Mg4Pt2InAl intermetallic (P-6m2, No. 187), substitutional tin impurity at the indium site, 1 out of 4
functional: r²SCAN
a: 4.497 Å
length of lattice vector c: 8.542 Å
mean distance between the dopant and its 3 nearest neighbours: 2.571 Å
relative change in volume per atom: -0.057 %

ScVAsPO8 (Cm, No. 8)
functional: GGA-PBEsol
largest single-site spin moment (m_max): 1.398 μB
ΔH_mix relative to ScVP2O8 (C2/m) and ScVAs2O8 (C2/m): 6.622 meV per atom

Na2AgAsS4 (I-4, No. 82), (100) slab, 3.5 Å slab
functional: TASK
ionization potential: 6.3 eV

CaAu2 (Imma), neutral H interstitial, 24-atom cell, Ca-rich
functional: GGA-PBEsol
defect formation enthalpy ΔH_f: 0.2 eV